DFT results

InS (indium monosulfide) in R-3m was studied in rev-vdW-DF2, where its energy difference ΔE with respect to the Pnnm phase equals 19.59 meV per atom. pyrite-type MgSe2 was studied in GGA-PBEsol, where its energy difference ΔE with respect to the Pnnm phase equals -45.40 meV per atom. CaCl2 in Pbcn was studied in B3PW91 (remark: doubtful: it includes the strain energy of another functional's geometry), where its energy difference ΔE with respect to the Pnnm phase equals 0.450 meV per atom. Within HSE06, BPt2 in Fm-3m (remark: doubtful: it includes the strain energy of another functional's geometry) is found to have an energy difference ΔE with respect to the Pnnm phase of 70.16 meV per atom. Within GGA-PBEsol, pyrite-type lead dioxide is found to have an energy difference ΔE with respect to the Pnnm phase of 28.67 meV per atom.